Relaxed structures from a DFT study of an O vacancy near the interface of amorphous La2O3 on amorphous HfO2

They can include metastable forms and reference structures, such as a clean host or a free molecule. Learned potentials proposed many of the starting structures, and made any amorphous part.

A periodic cell (Hf40La36O133, charge +1, net moment 1 μB), relaxed in r2SCAN:
209
Lattice="11 0 0 0 11 0 0 0 24.8596" pbc="T T T"
La 1.997 9.148 0.102
La 1.218 4.676 0.34
O 4.426 6.162 0.283
Hf 9.683 7.103 0.344
O 8.291 2.157 0.364
O 0.602 7.349 0.851
La 7.624 10.54 0.926
O 0.728 10.803 0.88
La 4.366 1.942 1.103
O 0.32 2.995 1.505
La 7.594 4.357 1.468
O 8.883 8.501 1.453
O 5.916 8.579 1.576
O 9.536 5.602 1.702
O 2.91 8.523 2.07
O 6.013 0.602 2.255
O 3.675 3.807 2.345
La 4.023 6.004 2.829
La 0.748 0.793 2.971
O 6.369 5.714 3.041
O 3.246 0.835 3.12
La 4.558 9.792 3.234
La 0.774 7.972 3.315
O 9.469 0.142 3.381
La 7.685 7.713 3.423
O 8.156 3.482 3.547
La 10.594 4.271 3.703
O 1.563 5.883 3.781
La 7.56 1.238 4.009
La 3.447 2.771 4.533
O 9.726 7.84 4.467
O 6.602 9.428 4.516
O 1.088 10.02 4.479
O 0.963 2.574 4.557
O 4.264 4.947 5.017
O 3.851 8.245 5.027
O 5.759 2.268 5.264
La 6.584 4.521 5.279
La 9.865 10.075 5.686
O 7.312 6.67 5.809
O 10.007 4.372 5.89
O 8.485 0.927 6.195
La 2.645 10.451 6.241
La 2.585 6.401 6.292
O 0.668 7.691 6.523
La 9.597 6.573 6.619
La 5.675 8.248 6.559
O 2.825 1.933 6.748
La 0.486 2.606 6.925
O 5.056 10.492 7.145
O 0.552 10.889 7.192
La 6.579 1.24 7.416
O 1.656 4.563 7.641
O 9.078 8.847 7.656
O 4.326 5.868 7.847
O 6.437 3.544 7.946
O 3.05 8.724 7.889
La 3.896 3.521 8.251
La 0.633 8.859 8.552
O 9.585 6.049 8.941
O 5.896 8.16 9.086
O 0.513 2.393 9.375
La 4.352 10.023 9.397
La 7.682 4.828 9.544
O 7.401 0.264 9.557
O 4.434 1.424 9.66
La 8.037 8.919 9.685
La 0.556 4.979 9.873
La 3.949 6.687 9.916
O 1.667 7.136 10.02
O 2.06 10.385 10.039
La 9.701 0.983 10.189
O 2.904 4.183 10.329
O 10.205 9.618 10.428
O 9.063 3.354 10.527
La 2.145 1.481 10.77
O 5.891 4.107 11.159
La 6.143 1.813 11.337
O 3.915 8.64 11.543
O 7.786 6.057 11.675
La 1.306 8.899 11.779
O 8.369 1.195 12.185
O 0.106 1.305 12.234
O 4.47 5.973 12.311
O 0.887 4.667 12.389
O 10.788 7.135 12.356
O 7.58 9.587 12.382
O 3.844 1.774 12.553
La 3.162 4.049 12.676
La 9.694 3.245 12.841
Hf 6.395 5.212 12.814
La 8.677 7.721 13.071
O 7.323 3.425 13.347
Hf 4.249 7.765 13.29
O 2.089 10.731 13.268
O 2.251 7.478 13.546
O 6.009 0.9 13.706
O 6.24 7.237 13.694
Hf 8.063 10.983 13.669
Hf 0.728 6.189 13.804
Hf 3.87 0.437 14.114
O 9.872 9.904 14.136
Hf 0.447 0.589 14.155
O 5.16 4.247 14.412
O 4.411 9.487 14.41
O 9.657 1.573 14.598
O 1.44 2.268 14.611
O 10.608 4.558 14.717
O 7.893 5.842 14.799
Hf 6.473 2.555 14.941
O 2.377 5.068 14.865
O 10.313 7.245 15.015
O 7.652 9.003 15.438
O 4.466 7.074 15.466
O 7.564 0.799 15.683
Hf 6.591 7.153 15.747
Hf 1.146 3.709 15.937
O 2.727 10.948 15.921
O 8.1 3.376 16.07
Hf 4.123 4.934 16.057
Hf 9.371 5.407 16.137
Hf 9.721 8.909 16.073
O 0.011 0.007 16.218
O 5.126 0.092 16.378
Hf 3.967 9.106 16.39
Hf 9.343 1.423 16.719
O 2.988 3.362 16.728
O 5.477 2.938 16.757
O 0.374 5.665 16.889
O 8.656 7.173 17.019
Hf 6.838 10.311 17.026
Hf 3.793 1.502 17.248
O 10.726 2.911 17.153
O 5.919 5.548 17.16
O 2.255 8.389 17.167
O 5.759 8.491 17.201
O 8.834 10.404 17.438
O 3.322 6.01 17.604
Hf 1.462 10.34 17.571
O 10.871 8.898 17.736
Hf 7.078 3.658 17.877
O 8.741 4.858 18.049
O 1.879 1.375 18.084
O 7.883 1.812 18.189
O 3.537 10.336 18.241
Hf 1.415 6.6 18.283
Hf 4.81 6.247 18.947
O 10.121 1.035 19.032
O 1.455 4.488 18.967
O 6.266 10.326 18.971
O 4.67 1.689 19.143
Hf 0.59 2.631 19.162
Hf 8.886 6.487 19.202
O 8.496 8.476 19.222
Hf 9.862 9.988 19.327
O 6.833 6.506 19.579
O 10.861 6.926 19.644
O 0.94 10.293 19.57
O 4.476 4.536 19.801
O 7.055 3.428 19.87
Hf 4.495 10.779 19.964
O 2.738 6.625 20.057
O 4.785 7.944 20.065
Hf 6.694 8.606 20.126
Hf 8.45 1.844 20.345
O 9.956 3.268 20.305
O 1.736 2.602 20.834
Hf 5.286 2.843 20.81
Hf 2.446 4.667 20.811
O 8.514 10.749 20.775
O 10.353 9.089 21.244
O 3.169 9.643 21.151
O 9.063 5.836 21.275
O 5.769 9.946 21.399
O 0.653 5.185 21.477
Hf 1.236 9.923 21.484
O 4.148 1.052 21.648
O 6.732 1.665 21.63
Hf 3.634 7.634 21.844
O 7.566 7.922 21.778
Hf 10.832 7.002 21.935
O 3.743 3.499 22.014
Hf 10.127 4.019 22.277
O 6.134 4.228 22.303
O 9.104 2.177 22.406
O 1.554 8.098 22.425
Hf 7.37 5.932 22.515
Hf 8.569 9.545 22.534
O 3.004 5.833 22.565
O 1.099 0.429 22.68
O 5.395 6.673 22.681
Hf 2.492 2.008 22.81
Hf 5.017 10.7 23.126
O 0.661 3.111 23.36
O 8.414 4.378 23.43
O 9.694 8.05 23.361
Hf 7.279 2.549 23.499
Hf 4.519 4.762 23.617
O 10.632 5.727 23.645
O 4.13 8.808 23.638
O 6.717 9.418 23.828
O 9.09 10.713 23.962
O 3.379 0.568 24.113
O 6.075 0.972 24.196
O 3.086 3.38 24.359
O 7.43 6.61 24.46
La 10.496 1.411 24.57
Hf 5.701 7.739 24.656
O 5.865 3.622 24.766

A periodic cell (Hf40La36O133), relaxed in r2SCAN:
209
Lattice="11 0 0 0 11 0 0 0 24.8596" pbc="T T T"
La 1.988 9.156 0.094
La 1.222 4.684 0.32
O 4.425 6.159 0.287
Hf 9.679 7.109 0.344
O 8.282 2.157 0.366
O 0.598 7.354 0.858
La 7.612 10.543 0.913
O 0.722 10.811 0.88
La 4.367 1.941 1.095
O 0.319 3.009 1.503
La 7.593 4.353 1.464
O 8.877 8.51 1.452
O 5.91 8.571 1.579
O 9.521 5.617 1.715
O 2.904 8.536 2.067
O 6.011 0.599 2.257
O 3.694 3.803 2.352
La 4.032 6.001 2.832
La 0.754 0.793 2.971
O 6.375 5.711 3.044
O 3.248 0.834 3.122
La 4.559 9.788 3.235
La 0.785 7.969 3.321
O 9.484 0.145 3.4
La 7.692 7.709 3.421
O 8.16 3.474 3.546
La 10.599 4.273 3.696
O 1.572 5.878 3.777
La 7.565 1.23 4.009
La 3.454 2.77 4.534
O 9.731 7.839 4.469
O 6.608 9.423 4.515
O 1.099 10.018 4.48
O 0.969 2.577 4.552
O 4.274 4.945 5.022
O 3.862 8.232 5.022
O 5.764 2.26 5.259
La 6.593 4.513 5.288
La 9.873 10.072 5.693
O 7.317 6.664 5.814
O 10.011 4.372 5.885
O 8.481 0.919 6.198
La 2.653 10.45 6.247
La 2.596 6.396 6.31
O 0.675 7.684 6.523
La 9.603 6.571 6.628
La 5.681 8.24 6.566
O 2.833 1.927 6.746
La 0.493 2.61 6.925
O 5.065 10.478 7.146
O 0.561 10.882 7.192
La 6.573 1.236 7.419
O 1.667 4.552 7.638
O 9.088 8.84 7.657
O 6.449 3.546 7.93
O 4.328 5.858 7.863
O 3.058 8.719 7.881
La 3.893 3.51 8.27
La 0.643 8.85 8.562
O 9.593 6.037 8.946
O 5.909 8.144 9.099
O 0.513 2.389 9.36
La 4.356 10.005 9.408
O 7.401 0.258 9.546
O 4.442 1.41 9.63
La 7.682 4.83 9.552
La 8.046 8.942 9.698
La 0.556 4.962 9.905
La 3.954 6.657 9.949
O 1.675 7.112 10.014
O 2.074 10.37 10.037
La 9.708 0.998 10.194
O 2.886 4.14 10.35
O 10.223 9.629 10.415
O 9.054 3.344 10.527
La 2.14 1.468 10.78
O 5.876 4.119 11.12
La 6.137 1.81 11.334
O 3.916 8.61 11.547
O 7.84 5.959 11.734
La 1.314 8.894 11.798
O 8.358 1.178 12.168
O 0.089 1.355 12.228
O 4.446 5.943 12.322
O 0.877 4.661 12.4
O 10.79 7.133 12.357
O 7.611 9.556 12.358
O 3.859 1.757 12.507
La 3.14 4.013 12.732
Hf 6.367 5.169 12.82
La 9.612 3.25 12.869
La 8.671 7.686 13.089
O 2.05 10.74 13.239
O 7.211 3.337 13.33
Hf 4.246 7.746 13.31
O 2.244 7.466 13.553
O 6 0.801 13.661
O 6.239 7.206 13.683
Hf 8.057 10.97 13.658
Hf 0.721 6.179 13.811
Hf 3.91 0.452 14.095
Hf 0.446 0.6 14.146
O 9.865 9.888 14.134
O 5.163 4.307 14.441
O 4.396 9.457 14.421
O 9.614 1.546 14.575
O 1.413 2.278 14.62
O 10.592 4.552 14.723
O 7.891 5.813 14.821
Hf 6.319 2.472 14.95
O 2.364 5.06 14.877
O 10.309 7.236 15.017
O 7.655 8.959 15.443
O 4.464 7.053 15.468
O 7.523 0.768 15.678
Hf 6.575 7.116 15.748
O 2.73 10.927 15.91
Hf 1.131 3.71 15.958
O 8.078 3.341 16.079
Hf 4.111 4.915 16.085
Hf 9.73 8.909 16.065
O 0.004 0.011 16.2
Hf 9.367 5.389 16.157
Hf 3.97 9.096 16.397
O 5.139 10.997 16.433
Hf 9.305 1.43 16.691
O 5.443 2.952 16.81
O 2.946 3.398 16.784
O 0.375 5.666 16.895
O 8.676 7.161 17.039
Hf 6.847 10.25 17.035
Hf 3.793 1.506 17.134
O 10.688 2.916 17.153
O 5.921 5.54 17.176
O 2.241 8.379 17.16
O 5.761 8.432 17.226
O 8.845 10.411 17.429
O 3.325 6.029 17.62
Hf 1.463 10.351 17.554
O 10.87 8.902 17.736
Hf 7.08 3.636 17.864
O 1.857 1.377 18.049
O 8.737 4.855 18.064
O 7.879 1.794 18.201
Hf 1.415 6.62 18.281
O 3.513 10.314 18.252
Hf 4.826 6.251 18.945
O 1.442 4.491 18.977
O 6.264 10.308 18.977
O 10.117 1.037 19.062
O 4.68 1.688 19.136
Hf 0.593 2.62 19.152
Hf 8.883 6.497 19.191
O 8.484 8.489 19.221
Hf 9.862 9.993 19.321
O 6.841 6.505 19.606
O 10.856 6.934 19.65
O 0.939 10.294 19.565
O 4.47 4.551 19.813
O 7.055 3.426 19.871
Hf 4.491 10.796 19.935
O 2.716 6.637 20.07
O 4.784 7.931 20.079
Hf 6.688 8.608 20.14
Hf 8.448 1.848 20.34
O 9.955 3.271 20.31
O 1.732 2.599 20.832
Hf 5.277 2.835 20.784
Hf 2.44 4.67 20.804
O 8.509 10.748 20.78
O 10.351 9.093 21.243
O 3.17 9.648 21.157
O 9.066 5.839 21.284
O 5.759 9.95 21.398
O 0.652 5.19 21.489
Hf 1.238 9.929 21.476
O 4.138 1.054 21.65
O 6.724 1.669 21.633
Hf 3.623 7.635 21.84
O 7.571 7.928 21.792
Hf 10.829 7.006 21.931
O 3.741 3.501 22.009
Hf 10.119 4.022 22.271
O 6.134 4.23 22.306
O 9.099 2.179 22.414
O 1.549 8.104 22.428
Hf 7.368 5.931 22.51
Hf 8.577 9.551 22.53
O 2.998 5.835 22.575
O 1.093 0.432 22.678
O 5.392 6.675 22.685
Hf 2.492 2.008 22.801
Hf 5.006 10.7 23.117
O 0.657 3.116 23.358
O 8.41 4.38 23.434
O 9.707 8.062 23.367
Hf 7.268 2.554 23.489
Hf 4.518 4.763 23.606
O 4.123 8.809 23.643
O 10.626 5.731 23.654
O 6.71 9.422 23.83
O 9.089 10.717 23.965
O 3.369 0.566 24.116
O 6.065 0.974 24.194
O 3.084 3.379 24.357
O 7.43 6.614 24.458
La 10.489 1.421 24.566
Hf 5.697 7.739 24.652
O 5.86 3.622 24.769

A periodic cell (Hf40La36O133, charge +2), relaxed in r2SCAN:
209
Lattice="11 0 0 0 11 0 0 0 24.8596" pbc="T T T"
La 1.981 9.164 0.086
La 1.228 4.7 0.31
O 4.451 6.144 0.302
Hf 9.679 7.105 0.346
O 8.302 2.165 0.372
O 0.605 7.334 0.846
La 7.641 10.544 0.942
O 0.709 10.806 0.91
La 4.374 1.951 1.121
O 0.333 3.025 1.511
La 7.578 4.369 1.474
O 8.909 8.513 1.467
O 5.923 8.559 1.593
O 9.514 5.623 1.726
O 2.901 8.545 2.058
O 6.014 0.603 2.266
O 3.731 3.823 2.38
La 4.047 6.04 2.844
La 0.746 0.82 2.984
O 6.383 5.733 3.061
O 3.242 0.85 3.175
La 4.56 9.798 3.217
La 0.76 8.002 3.284
O 9.468 0.15 3.403
La 7.706 7.725 3.433
O 8.152 3.475 3.536
La 10.587 4.311 3.67
O 1.582 5.93 3.797
La 7.548 1.24 4.028
La 3.441 2.82 4.533
O 9.744 7.854 4.496
O 6.612 9.447 4.519
O 1.094 10.037 4.499
O 0.948 2.619 4.556
O 3.901 8.221 4.983
O 4.277 4.961 5.077
O 5.751 2.281 5.302
La 6.628 4.535 5.283
La 9.88 10.105 5.688
O 7.316 6.706 5.826
O 9.953 4.41 5.858
O 8.517 0.97 6.216
La 2.671 10.581 6.201
La 2.579 6.454 6.255
La 5.678 8.286 6.521
O 0.667 7.68 6.578
La 9.59 6.597 6.655
O 2.773 1.997 6.786
La 0.402 2.712 6.898
O 5.137 10.531 7.135
O 0.59 10.957 7.213
La 6.609 1.306 7.44
O 1.619 4.649 7.621
O 9.13 8.861 7.642
O 3.075 8.861 7.821
O 6.46 3.671 7.857
O 4.316 5.948 7.887
La 3.95 3.595 8.131
La 0.707 8.949 8.513
O 9.522 5.998 9.024
O 5.855 8.157 9.197
La 4.413 10.111 9.349
O 4.555 1.502 9.422
O 0.275 2.576 9.36
O 7.366 0.197 9.586
La 7.603 4.811 9.569
La 8.053 8.919 9.664
La 0.645 5.118 9.864
La 4.032 6.698 9.93
O 1.805 7.245 10.057
O 2.128 10.419 10.066
La 9.677 0.953 10.22
O 2.889 4.12 10.245
La 2.127 1.622 10.415
O 10.249 9.612 10.405
O 8.461 2.982 10.521
O 5.771 4.143 11.188
La 6.276 1.835 11.26
La 1.178 8.935 11.775
O 8.028 5.519 11.975
O 0.166 1.37 12.144
O 4.109 9.261 12.055
O 3.828 1.545 12.201
O 7.586 9.284 12.156
O 0.93 4.646 12.345
O 4.394 6.004 12.331
O 10.825 7.074 12.278
O 8.479 1.028 12.357
La 3.142 3.874 12.661
La 9.491 3.304 12.815
Hf 6.307 5.058 12.917
La 8.696 7.468 13.057
Hf 3.943 10.841 13.305
O 7.184 3.205 13.394
O 1.983 10.51 13.389
O 2.262 7.505 13.531
Hf 4.267 7.677 13.49
O 5.966 0.687 13.567
Hf 7.878 10.63 13.558
O 6.255 7.088 13.687
Hf 0.786 6.161 13.761
Hf 0.441 0.659 14.019
O 9.905 10.043 14.021
O 1.791 2.19 14.357
O 5.023 4.074 14.362
O 10.562 4.651 14.633
O 4.58 9.416 14.609
O 10.21 2.083 14.839
O 2.326 4.978 14.817
O 7.875 5.767 14.905
Hf 6.42 2.274 15.027
O 10.353 7.291 14.967
O 7.803 8.879 15.099
O 7.819 0.724 15.441
O 4.492 7.034 15.516
Hf 1.008 3.468 15.631
Hf 6.67 7.212 15.777
Hf 9.747 9.017 15.955
O 8.005 3.199 16.08
Hf 4.062 4.818 16.076
O 2.846 10.881 16.073
Hf 9.463 5.544 16.161
O 0.027 10.978 16.157
O 5.332 0.631 16.296
Hf 3.988 9.131 16.511
Hf 9.411 1.459 16.717
O 5.335 3.09 16.733
O 2.827 3.262 16.662
O 0.383 5.713 16.891
O 8.634 7.243 16.996
O 5.917 8.753 17.104
O 10.779 2.954 17.206
O 5.924 5.563 17.212
Hf 6.835 10.703 17.232
Hf 3.722 1.518 17.315
O 2.3 8.345 17.274
O 8.807 10.343 17.36
O 3.329 5.922 17.621
Hf 1.457 10.313 17.554
O 10.857 8.92 17.69
Hf 7.03 3.685 17.805
O 7.643 1.603 18.017
O 8.706 4.872 17.989
O 1.84 1.307 18.151
Hf 1.432 6.551 18.299
O 3.653 10.336 18.271
O 10.017 1.053 18.92
O 1.467 4.493 19.022
Hf 4.811 6.2 18.97
O 6.283 10.383 19.115
O 4.606 1.692 19.182
Hf 0.599 2.659 19.153
Hf 8.882 6.477 19.207
O 8.493 8.457 19.256
Hf 9.852 9.963 19.278
O 6.838 6.482 19.634
O 10.856 6.916 19.644
O 0.899 10.306 19.568
O 7.07 3.32 19.784
O 4.486 4.5 19.83
O 4.785 7.951 20.02
Hf 4.486 10.771 20.044
O 2.778 6.595 20.094
Hf 6.691 8.586 20.163
O 9.96 3.242 20.301
Hf 8.453 1.812 20.389
Hf 5.295 2.827 20.822
O 8.545 10.746 20.783
O 1.739 2.594 20.86
Hf 2.45 4.65 20.856
O 3.141 9.619 21.145
O 10.343 9.072 21.231
O 9.063 5.821 21.268
O 0.653 5.186 21.496
Hf 1.21 9.918 21.478
O 5.737 9.888 21.467
O 6.732 1.644 21.646
O 4.152 1.038 21.704
Hf 3.631 7.625 21.842
O 7.576 7.919 21.81
Hf 10.827 7.003 21.934
O 3.757 3.481 22.041
Hf 10.129 4.014 22.275
O 6.149 4.218 22.283
O 9.099 2.164 22.387
O 1.549 8.088 22.417
Hf 7.374 5.922 22.511
Hf 8.588 9.546 22.544
O 2.997 5.828 22.607
O 1.104 0.407 22.705
O 5.394 6.662 22.678
Hf 2.494 1.994 22.831
Hf 5.021 10.684 23.185
O 0.658 3.109 23.365
O 8.416 4.363 23.424
O 9.727 8.078 23.378
Hf 7.279 2.539 23.516
Hf 4.529 4.758 23.621
O 10.608 5.726 23.647
O 4.124 8.793 23.665
O 6.724 9.416 23.863
O 9.081 10.739 23.962
O 3.375 0.553 24.16
O 6.08 0.971 24.231
O 3.088 3.376 24.377
O 7.442 6.605 24.458
La 10.502 1.419 24.59
Hf 5.708 7.732 24.667
O 5.873 3.614 24.758

A periodic cell (Hf40La36O133, charge +1, net moment 1 μB), relaxed in r2SCAN:
209
Lattice="11 0 0 0 11 0 0 0 24.8596" pbc="T T T"
La 2.011 9.159 0.086
La 1.242 4.702 0.329
O 4.476 6.174 0.301
Hf 9.687 7.112 0.337
O 8.328 2.176 0.366
O 0.614 7.351 0.84
La 7.659 10.557 0.935
O 0.74 10.812 0.884
La 4.39 1.952 1.112
O 0.342 3.019 1.504
La 7.588 4.367 1.483
O 8.914 8.516 1.462
O 5.944 8.589 1.576
O 9.528 5.624 1.716
O 2.918 8.531 2.053
O 6.024 0.607 2.257
O 3.733 3.817 2.372
La 4.042 6.037 2.858
La 0.742 0.795 2.974
O 6.38 5.728 3.061
O 3.246 0.839 3.157
La 4.568 9.791 3.216
La 0.761 7.972 3.284
O 9.455 0.147 3.388
La 7.699 7.721 3.428
O 8.133 3.463 3.542
La 10.586 4.29 3.676
O 1.568 5.888 3.755
La 7.531 1.225 4.046
O 0.937 2.587 4.546
La 3.425 2.807 4.526
O 9.735 7.829 4.482
O 6.619 9.45 4.511
O 1.084 10.008 4.474
O 3.9 8.184 4.957
O 4.266 4.946 5.063
O 5.734 2.269 5.307
La 6.603 4.518 5.289
La 9.857 10.074 5.667
O 7.304 6.686 5.811
O 9.941 4.375 5.854
O 8.489 0.937 6.226
La 2.67 10.549 6.201
La 2.574 6.443 6.3
La 5.663 8.252 6.539
O 0.632 7.644 6.565
La 9.564 6.555 6.66
O 2.769 1.954 6.765
La 0.39 2.646 6.898
O 5.12 10.5 7.146
O 0.561 10.925 7.162
La 6.584 1.268 7.472
O 1.599 4.583 7.595
O 9.115 8.838 7.642
O 3.038 8.834 7.785
O 6.408 3.618 7.913
O 4.289 5.921 7.868
La 3.909 3.559 8.14
La 0.649 8.935 8.492
O 9.471 5.939 9.006
O 5.881 8.104 9.11
O 0.285 2.487 9.356
La 4.377 10.024 9.39
O 4.486 1.454 9.522
O 7.357 0.192 9.603
La 7.54 4.8 9.637
La 8.028 8.898 9.662
La 0.594 5.049 9.841
O 1.736 7.125 9.938
La 4.017 6.622 9.989
O 2.081 10.393 10.005
O 2.876 4.147 10.229
La 9.624 0.937 10.265
O 10.218 9.58 10.414
La 2.11 1.546 10.497
O 8.504 3.023 10.591
O 5.735 4.081 11.313
La 6.173 1.831 11.358
O 3.908 8.576 11.526
La 1.303 8.796 11.691
O 7.881 5.673 11.925
O 0.112 1.38 12.163
O 7.501 9.364 12.188
O 3.755 1.557 12.316
O 10.801 7.024 12.265
O 8.441 1.061 12.444
O 0.863 4.583 12.365
O 4.397 5.912 12.487
La 3.162 3.903 12.605
La 9.527 3.325 12.829
La 8.683 7.54 13.029
Hf 6.303 5.118 13.072
Hf 4.235 7.771 13.32
O 1.944 10.502 13.304
O 7.274 3.313 13.495
O 2.229 7.476 13.539
Hf 7.75 10.681 13.612
O 5.914 0.813 13.692
O 6.236 7.25 13.675
Hf 0.756 6.146 13.778
Hf 3.558 0.436 13.989
Hf 0.287 0.51 13.971
O 9.808 10.007 14.046
O 4.909 3.733 14.341
O 1.967 1.918 14.399
O 4.341 9.556 14.389
O 10.624 4.621 14.715
O 10.351 2.084 14.829
O 2.312 4.929 14.796
O 7.91 5.816 14.792
O 10.323 7.31 14.934
Hf 6.449 2.365 15.06
O 7.657 9.102 15.307
O 7.863 0.802 15.506
O 4.36 7.126 15.487
Hf 1.104 3.334 15.567
Hf 6.56 7.087 15.75
Hf 4.127 4.907 15.979
Hf 9.71 8.969 16.018
O 2.863 10.961 15.994
O 8.126 3.313 16.123
O 0.05 10.955 16.139
Hf 9.429 5.486 16.154
O 5.347 0.594 16.307
Hf 3.945 9.072 16.36
O 2.915 3.238 16.599
Hf 9.438 1.503 16.778
O 5.435 3.112 16.803
O 8.608 7.249 16.949
O 0.252 5.878 16.983
Hf 6.863 10.44 16.992
O 5.794 8.644 17.059
O 10.885 2.978 17.18
O 5.927 5.617 17.22
O 2.272 8.39 17.213
Hf 3.818 1.567 17.363
O 8.828 10.418 17.421
O 3.336 5.93 17.603
Hf 1.481 10.348 17.553
O 10.858 8.95 17.709
Hf 7.101 3.712 17.879
O 8.755 4.905 18.04
O 1.913 1.338 18.153
O 7.851 1.793 18.157
O 3.65 10.352 18.205
Hf 1.451 6.576 18.303
O 10.15 1.067 18.913
O 6.316 10.331 18.949
O 1.497 4.537 19.018
Hf 4.82 6.227 18.952
Hf 0.655 2.686 19.144
O 4.693 1.7 19.195
Hf 8.947 6.513 19.212
O 8.545 8.484 19.229
Hf 9.893 10.002 19.295
O 6.88 6.516 19.611
O 0.963 10.294 19.557
O 10.91 6.976 19.701
O 4.508 4.525 19.831
O 7.091 3.424 19.869
O 4.824 7.98 20.015
Hf 4.544 10.76 19.969
O 2.818 6.627 20.099
Hf 6.738 8.607 20.119
Hf 8.474 1.857 20.34
O 10.004 3.257 20.294
O 1.791 2.626 20.845
Hf 5.323 2.854 20.846
O 8.565 10.789 20.755
Hf 2.486 4.682 20.858
O 3.203 9.646 21.138
O 9.098 5.842 21.263
O 10.379 9.129 21.251
O 5.82 9.951 21.402
O 0.687 5.207 21.501
Hf 1.266 9.938 21.471
O 6.775 1.671 21.64
O 4.186 1.051 21.664
Hf 3.671 7.643 21.831
O 7.613 7.943 21.782
Hf 10.862 7.029 21.939
O 3.786 3.505 22.052
Hf 10.157 4.035 22.272
O 6.165 4.242 22.312
O 9.138 2.193 22.399
O 1.587 8.115 22.417
Hf 7.399 5.948 22.497
Hf 8.608 9.575 22.524
O 3.032 5.852 22.607
O 1.135 0.437 22.679
O 5.425 6.691 22.668
Hf 2.526 2.014 22.819
Hf 5.054 10.712 23.136
O 0.693 3.126 23.358
O 8.44 4.393 23.416
O 9.733 8.087 23.369
Hf 7.318 2.561 23.507
Hf 4.552 4.775 23.64
O 4.16 8.824 23.642
O 10.64 5.74 23.651
O 6.749 9.436 23.834
O 9.108 10.744 23.958
O 3.41 0.576 24.128
O 6.105 0.988 24.206
O 3.111 3.395 24.381
O 7.462 6.628 24.445
La 10.527 1.431 24.567
Hf 5.733 7.759 24.652
O 5.893 3.624 24.773
